| formula | symmetry | case | method | remark | top zone-centre optical mode [1/cm] |
|---|---|---|---|---|---|
| Ga₄Al₂N₃P₃ | C222, no. 21 | - | DFT-PBEsol | without LO-TO splitting | 557 |
| Cd3HgZn2Te6 | P3m1 | at 1 GPa | DFT-r2SCAN | without LO-TO splitting | 192 |
| CsAuMgTe₂ | Cmme, no. 67 | +3% biaxial strain in the (010) plane | DFT-HSE06 | without LO-TO splitting | 273 |
| ordered Sn₀.₅Si₀.₅P | I4̄2d, no. 122 | - | DFT-r2SCAN | without LO-TO splitting | 482 |
| Mo₃S₂Se₄ | P3̄m1, no. 164 | - | vdW-DF2 | without LO-TO splitting | 326 |
| K2NaAuO | P4/mmm | - | MACE-MPA-0 (machine-learned potential) | without LO-TO splitting | 375 |
| ZrCu₂Ni₂Ga | Imm2, no. 44 | +1% biaxial strain in the (001) plane | DFT-r2SCAN | without LO-TO splitting | 362 |
| Cs₂SnH₆ | P3̄m1, no. 164 | - | DFT (LDA) | without LO-TO splitting | 1547 |
| Ag₂CdSe₄ | I4₁/a, no. 88 | at 4 GPa | DFT-PBEsol | doubtful: the cell's symmetry or starting geometry may have kept it from a lower structure; without LO-TO splitting | 252 |
| Be₂CuAlTe₄ | I4̄2m, no. 121 | - | DFT-HSE06 | without LO-TO splitting | 477 |
| Ga₂AlSbTe₃ | Cm, no. 8 | - | DFT-PBEsol | without LO-TO splitting | 355 |
| MgCdZn3S5 | R3m | +1% uniaxial strain along [1-100] | DFT-r2SCAN | without LO-TO splitting | 393 |
| LaGaSe₂ | P2₁, no. 4 | +2% biaxial strain in the (001) plane | MACE-MPA-0 (machine-learned potential) | without LO-TO splitting | 182 |
| Ca₂PtH₄ | I4/mmm, no. 139 | - | DFT-PBEsol | without LO-TO splitting | 2004 |
| MnCo | Pmma | at 2 GPa | DFT-PBEsol | without LO-TO splitting | 327 |
| Sc₂ZnGa | Fm3̄m, no. 225 | - | MACE-MPA-0 (machine-learned potential) | without LO-TO splitting | 195 |
| B3N2P | C222 | at 1.5 GPa | DFT-r2SCAN | without LO-TO splitting | 1125 |
| Nb₂Pt | I4/mcm, no. 140 | at 9 GPa | DFT-PBEsol | without LO-TO splitting | 285 |
| SrMgZnGa2 | I-4m2 | - | DFT-HSE06 | without LO-TO splitting | 239 |
| thiogallate-type CdAl₂Se₄ | - | - | DFT-PBEsol | without LO-TO splitting | 371 |
| Hf₂ZrSnSe₈ | P3m1, no. 156 | +1.2% shear strain between [11-20] and [0001] | r2SCAN+D3(BJ) | without LO-TO splitting | 267 |
| Ga₂SiS | I4̄2d, no. 122 | +2% uniaxial strain along [100] | r2SCAN+D4 | without LO-TO splitting | 413 |
| PdPtNi₂Ge₂ | P4mm, no. 99 | - | DFT-PBEsol | without LO-TO splitting | 291 |
| K2CdF6 | Fm-3m | - | DFT-r2SCAN | without LO-TO splitting | 484 |
| MgSc₂HfN₄ | P2/m, no. 10 | +3% uniaxial strain along [100], other dimensions held | DFT-r2SCAN | without LO-TO splitting | 664 |
| MnCuN | P4/nmm | at 12 GPa | DFT-r2SCAN | without LO-TO splitting | 583 |
| fluorite-type AuIn₂ | - | +1% biaxial strain in the (110) plane | MACE-MPA-0 (machine-learned potential) | without LO-TO splitting | 107 |
| Al₂BAs₃ | P3m1, no. 156 | at 4.5 GPa | DFT-PBEsol | without LO-TO splitting | 651 |
| LiAlSe₂O₈ | C2/m, no. 12 | - | SevenNet-0 (machine-learned potential) | without LO-TO splitting | 926 |
| LuNa₂GaS₄ | I4̄, no. 82 | - | DFT-PBEsol | without LO-TO splitting | 348 |
| ordered GaAs₀.₂₅P₀.₂₅Sb₀.₅ | I4̄, no. 82 | +1.5% uniaxial strain along [100] | PET-OMAD-S (machine-learned potential) | without LO-TO splitting | 334 |
| IrPdCuGa | F-43m | at 2.5 GPa | DFT-HSE06 | without LO-TO splitting | 221 |